Simulation summary

Formula; Symmetry; Method; Direct optical absorption coefficient α at λ = 589 nm [per μm]; Ideal solar conversion efficiency of a 0.5 micron thick PV cell without phonon-assisted absorption [%]
Ba2BiAlO6; Fm-3m; r2SCAN shifted to the HSE06 gap; 7.6; 21.0
Fe2AlO4; I-4m2; r2SCAN+U shifted to the HSE06 gap; 1.7; 12.7
Sr3LaBi3; P213; r2SCAN shifted to the HSE06 gap+SOC; 39; 19.6
Cd6GeO8; Fm-3m; r2SCAN shifted to the HSE06 gap; 0.28; 7.4
CdSc2S4 thiospinel; -; r2SCAN shifted to the HSE06 gap; 0.88; 15.7
TbPdBi; F-43m; r2SCAN+rVV10 shifted to the HSE06 gap; 43; 5.5
Rb2PbPdBr6; Fm-3m; r2SCAN+rVV10 shifted to the HSE06 gap; 40; 29.2
Ca3LaBi3; P213; r2SCAN shifted to the HSE06 gap+SOC; 41; 17.1
Ag8Se6S; Pm-3; r2SCAN+rVV10 shifted to the HSE06 gap; 12; 25.9
magnesium telluride; Fm-3m; r2SCAN shifted to the HSE06 gap+SOC; 0.00; 1.0
CoAl2S4; Fd-3m; r2SCAN shifted to the HSE06 gap; 0.00; 4.8
Cs2CeUSe6; Fm-3m; r2SCAN+rVV10 shifted to the HSE06 gap; 13; 25.2
TlPt3O4; Fm-3m; r2SCAN shifted to the HSE06 gap+SOC; 2.7; 24.9
half-Heusler ErPdSb; -; r2SCAN shifted to the HSE06 gap; 30; 5.4
Sn3Bi4; P-43m; r2SCAN+rVV10 shifted to the HSE06 gap; 55; 3.1
TlPd3O4; Fm-3m; r2SCAN shifted to the HSE06 gap+SOC; 0.00; 14.7
Cs2AgFeBr6; Fm-3m; r2SCAN+U+rVV10 shifted to the HSE06 gap; 0.38; 14.0
CaAgP; F-43m; r2SCAN shifted to the HSE06 gap; 5.4; 31.9
Ra2CeAmO6; Fm-3m; r2SCAN shifted to the HSE06 gap; 0.00; 2.1
filled skutterudite CeFe4P12; Im-3; r2SCAN shifted to the HSE06 gap; 27; 22.3
LiZrPtTl; F-43m; r2SCAN shifted to the HSE06 gap; 5.0; 11.4
Ba2AuBi; Fm-3m; r2SCAN+rVV10 shifted to the HSE06 gap; 34; 17.8
half-Heusler TiPtGe; F-43m; r2SCAN shifted to the HSE06 gap; 0.00; 6.5
SrCaSn; F-43m; r2SCAN shifted to the HSE06 gap; 14; 31.3
pyrochlore Hg2Ta2O7; -; r2SCAN shifted to the HSE06 gap; 0.00; 6.2
Cs2TcBr6; Fm-3m; r2SCAN+rVV10 shifted to the HSE06 gap; 0.00; 5.0
Sr3SbBr3; Pm-3m; r2SCAN+rVV10 shifted to the HSE06 gap; 0.00; 17.4
HfVIrAl; F-43m; r2SCAN shifted to the HSE06 gap; 3.3; 17.3
Nd3Au3Sb4; I-43d; r2SCAN+rVV10 shifted to the HSE06 gap; 76; 22.3
Ra2OsO6; Fm-3m; r2SCAN shifted to the HSE06 gap; 0.00; 10.5
K2HgSe; Fm-3m; r2SCAN+rVV10 shifted to the HSE06 gap; 0.00; 10.7
In2V2O7; Fd-3m; r2SCAN+U shifted to the HSE06 gap; 0.00; 7.3